Computed values

r²SCAN run on HfCo2Si2 (Pbcm, orthorhombic) finished: E_form = -0.60 eV atom⁻¹
r²SCAN run on Li2MgSiTe4 (I-4, tetragonal) finished: E_form = -0.76 eV atom⁻¹
HSE06 run on chalcopyrite InGaSb2 finished: E_form = -0.23 eV atom⁻¹
r2SCAN+rVV10 run on LiYC3Te2 (P21/m, monoclinic) finished: E_form = -0.84 eV atom⁻¹
HSE06 run on GaAl3O6 (P-1) finished: E_form = -2.84 eV atom⁻¹
LDA run on PdCu5Sb3 (Pmmn, orthorhombic) finished: E_form = -0.07 eV atom⁻¹
r2SCAN+rVV10 run on KNbTe2 (P-6m2, hexagonal) finished: E_form = -0.80 eV atom⁻¹
r²SCAN run on NiRh3O8 (P2) finished: E_form = -0.88 eV atom⁻¹